{"formula": "K2BaCd2Te4", "sg": "C2/m", "case": "(010) surface, 4.6 Å film", "xc": "DFT-r2SCAN", "theoretical energy gap [eV]": 2.3}
{"formula": "Mg2ScPd", "sg": "F-43m", "case": "(110) surface, 7.1 Å film", "xc": "DFT-HSE06", "E_vac − EF [eV]": 3.7}
{"formula": "rhombohedral Ni6ZnGa8", "sg": "No. 148", "xc": "r2SCAN+rVV10", "density of states N(E) averaged over approximately EF ± 0.4 eV [states/eV per atom]": 0.295}
{"formula": "tetragonal RuAl2", "sg": "No. 139", "case": "As-on-Al substitution, sublattice concentration 1/18", "xc": "DFT-r2SCAN", "substitution energy [eV]": 1.6}
{"formula": "triclinic Ba8SrPt4", "sg": "No. 2", "case": "neutral native Ba interstitial, pure-element reservoirs, 26-atom supercell", "xc": "DFT-r2SCAN", "formation enthalpy [eV]": 0.9}
{"formula": "cubic NaBa2RuO6(110)", "sg": "No. 225", "case": "11.6 Å thick film", "xc": "PBEsol+DMFT", "largest long-lived d-shell local moment in the paramagnetic state [μ_B]": 0.879, "maximum instantaneous local moment of a d shell [μ_B]": 1.829, "effective mass enhancement": 1.476}
{"formula": "trigonal ordered In0.375Ga0.625Se0.5S0.5", "sg": "No. 156", "case": "I-on-Se substitution (site 4 of 4), sublattice concentration 1/12", "xc": "PET-OMAD-S+D3(BJ) (machine-learned potential)", "substitution energy [eV]": 0.7}
{"formula": "hexagonal CrMo2CN2(11-20)", "sg": "No. 187", "case": "7.0 Å thick film", "xc": "DFT-HSE06", "density of states N(E) averaged over approximately EF ± 0.2 eV [states/eV per atom]": 0.257}
{"formula": "orthorhombic Sr2MnPt3Si4", "sg": "No. 21", "case": "Pd-on-Pt substitution (4-fold site), sublattice concentration 1/9", "xc": "optB86b-vdW", "density of states N(E) averaged over approximately EF ± 0.4 eV [states/eV per atom]": 0.538, "spin polarization near the Fermi level [%]": -4.81, "total magnetic moment per cell [μ_B]": 8.619, "maximum spin magnetic moment on a single atom [μ_B]": 2.981}
{"formula": "monoclinic ZrTa3Ir4Si4", "sg": "No. 6", "case": "Mn-on-Ta substitution (next to 6 Ir, 5 Si and 4 Ta), sublattice concentration 1/6", "xc": "DFT-HSE06", "remark": "doubtful: it includes the strain energy of another functional's geometry", "substitution energy [eV]": 1.4}
{"formula": "monoclinic InGaNAs(010)", "sg": "No. 8", "case": "3.7 Å thick film", "xc": "HSE12s", "theoretical energy gap [eV]": 2.3}
{"formula": "ordered BiSbS1.5Se1.5", "case": "Sn-on-Sb substitution (6-fold site) in a sheet, sublattice concentration 1/12", "xc": "DFT-PBEsol", "substitution energy [eV]": -0.1}
{"formula": "IrAu2Zn5", "sg": "I4/mmm", "case": "(100) surface, 8.0 Å film", "xc": "DFT-r2SCAN", "remark": "doubtful: the cells may differ in a second way, such as a distortion that only some of them made, so their differences needn't come from the stated change", "slab thickness d between the centres of the outermost atoms [Å]": 7.722}
{"formula": "tetragonal Sc4AsS4", "sg": "No. 87", "case": "Ge-on-As substitution, sublattice concentration 1/4", "xc": "DFT-HSE06", "density of states N(E) averaged over approximately EF ± 0.4 eV [states/eV per atom]": 0.231}
{"formula": "SnSCNF", "sg": "Pnma", "case": "neutral S vacancy, 40-atom cell", "xc": "DFT-HSE06", "theoretical widest band gap in the vicinity of the Fermi level [eV]": 3.718, "theoretical electronic gap between occupied and empty levels [eV]": 3.718}
{"formula": "AgInBi", "sg": "F-43m", "case": "(110) surface, 9.6 Å film", "xc": "DFT-PBEsol", "E_vac − EF [eV]": 4.1}
{"formula": "cubic V2MoMn", "sg": "No. 225", "case": "Fe-on-Mn substitution, sublattice concentration 1/8", "xc": "DFT-PBEsol", "substitution energy [eV]": 0.0}
{"formula": "orthorhombic Ti2Mo2CN(010)", "sg": "No. 44", "case": "6.3 Å thick film", "xc": "DFT-r2SCAN", "nearest-neighbor distance averaged over all atoms [Å]": 2.026, "slab thickness d between the centres of the outermost atoms [Å]": 4.626, "shortest interatomic distance [Å]": 1.967}
{"formula": "tetragonal ordered ZrIn0.5Al0.5", "sg": "No. 123", "case": "neutral Zr vacancy, pure-element reservoirs, 32-atom supercell", "xc": "MACE-MPA-0 (machine-learned potential)", "formation enthalpy [eV]": 1.9}
{"formula": "tetragonal BaAg2Bi2(100)", "sg": "No. 129", "case": "9.9 Å thick film", "xc": "HSE12s", "E_vac − EF [eV]": 4.0}
{"formula": "rhombohedral Ti3MoC3N(11-20)", "sg": "No. 160", "case": "7.6 Å thick film", "xc": "DFT-HSE06", "density of states N(E) averaged over approximately EF ± 0.2 eV [states/eV per atom]": 0.256}
{"formula": "β-OsP4", "sg": "P-1", "xc": "DFT-HSE06", "median optical transition energy E_med [eV]": 5.217}
{"formula": "monoclinic ordered Hf0.5Zr0.5Ga", "sg": "No. 9", "xc": "DFT-PBEsol", "density of states N(E) averaged over approximately EF ± 0.4 eV [states/eV per atom]": 0.584}
{"formula": "monoclinic ordered Hf0.75Ti0.25C", "sg": "No. 12", "case": "Mg-on-Ti substitution, sublattice concentration 1/6", "xc": "DFT-HSE06", "density of states N(E) averaged over approximately EF ± 0.4 eV [states/eV per atom]": 0.174}
{"formula": "rhombohedral ordered In0.5Ga0.5O(11-20)", "sg": "No. 166", "case": "9.0 Å thick film", "xc": "PBEsol+D3(BJ)", "remark": "doubtful: it includes the strain energy of another functional's geometry", "E_surf [J/m^2]": 1.6}
{"formula": "Pd8ZnIn2", "sg": "C2/m", "case": "(110) surface, 3.9 Å film", "xc": "DFT-PBEsol", "E_surf [J/m^2]": 1.7}
{"formula": "cubic TiMnCoGe(110)", "sg": "No. 216", "case": "6.1 Å thick film", "xc": "DFT-r2SCAN", "remark": "doubtful", "theoretical energy gap [eV]": 0.0}
{"formula": "tetragonal NiAlS2(110)", "sg": "No. 122", "case": "7.3 Å thick film", "xc": "HSEsol", "theoretical energy gap [eV]": 2.5}
{"formula": "Ca3Ni7Si2", "sg": "R-3m", "xc": "MACE-MPA-0 (machine-learned potential)", "remark": "without LO-TO splitting", "highest Γ-point phonon frequency [1/cm]": 354}
{"formula": "rhombohedral PdNiCu2(10-10)", "sg": "No. 166", "case": "6.7 Å thick film", "xc": "DFT-HSE06", "remark": "doubtful", "E_vac − EF [eV]": 4.6}
{"formula": "monoclinic ordered In0.5Ga0.5S0.125Se0.875", "sg": "No. 8", "case": "Cd-on-Ga substitution (site 1 of 4), sublattice concentration 1/8", "xc": "rVV10", "substitution energy [eV]": 0.6}
{"formula": "Cd3Tl2Sb3", "sg": "P-1", "case": "Ga substituting for Cd (3-fold site), 1 in 12", "xc": "DFT-r2SCAN", "lattice parameter a [Å]": 4.935, "unit-cell parameter b [Å]": 9.057, "cell parameter along the c axis [Å]": 11.96, "mean dopant-site bond length (CN = 3) [Å]": 2.819, "relative change in volume per atom [%]": -0.504}